Computed values

crystal & space group & case & theory & remark & result \\
\hline
gallium(III) nitride (GaN) & - & point defect Mn_Ga, total spin moment of 2 μB in the +2 charge state and 3 μB in the +1 charge state & DD-r2SCAN & - & offset ΔQ of the potential energy curve minima for charge states +2 and +1 1.35 amu^½ Å; maximum displacement of any atom between the q = +2 and q = +1 geometries 0.16 Å \\
amorphous mixed oxide of indium, gallium and zinc in the atomic proportions 1:3:6 & - & O atom (bonded to 1 Ga and 3 Zn; 3.29 Å from the defect) at an O vacancy holding one H (charge +1; as H on metal; the missing O was bonded to 1 Ga and 3 Zn; nearest metals Zn at 1.7 Å, Zn at 1.9 Å, Zn at 2.2 Å, Ga at 2.9 Å and Zn at 2.9 Å) & r2SCAN meta-GGA & not checked against measurements; a learned potential made the glass; without the cell's charged background, about 0.2 eV higher per unit of positive charge; with the core hole its sign may differ & initial-state chemical shift of the O 1s binding energy from its mean in the defect-free film 0.29 eV; O 1s BE shift (initial state only, same atom, defective minus pristine) 0.15 eV \\
the reaction CH3C(CH)CHC(CH3)CH2O* → CH3C(C)CHC(CH3)CH2O* + H* on Ru(0001) & - & - & harmonic transition-state theory on RPBE//rev-vdW-DF2 & - & log10 kf(200 °C) in s⁻¹ 11.6; log10 kf(300 °C) in s⁻¹ 11.9; log10 kf(400 °C) in s⁻¹ 12.1; log10(k_rev/s⁻¹) at 300 °C, per site at unit coverages 7.8 \\
wurtzite InN & P63mc & P on N's site, neutral & PBEsol (partly with r2SCAN force constants) + T-matrix & not checked against measurements; the host's gap nearly or wholly closes in this functional & phonon-scattering resonance frequency f_res 2.1 THz \\